First-principles data

We ran r²SCAN-D4//ωB97X-D3(BJ) on the gas-phase dissociative electron attachment e⁻ + V(NH2) → V⁻ + NH2 (remark: not checked against measurements) and found that its thermochemical threshold energy at 0 K is 3.05 eV. When the gas-phase EI fragmentation pathway InHF$_2$ + e⁻ → InHF + F⁺ + 2e⁻ is calculated with B2GP-PLYP-D3(BJ)//ωB97X-D3(BJ) (remark: not checked against measurements), the thermochemical threshold energy at 0 K is 22.08 eV.